First-principles data

Calculations on a (110) slab of ordered Sr2.5Ca0.5Zn2 [P4/mmm] (10.9 Å slab) with GGA-PBEsol yield a density of states N(E) averaged over approximately E_F ± 0.2 eV of 0.995 states/eV per atom.
Calculations on intermetallic V3Au2 [I4/mmm] with r2SCAN+SOC yield a density of states N(E) averaged over approximately E_F ± 0.2 eV of 0.760 states/eV per atom.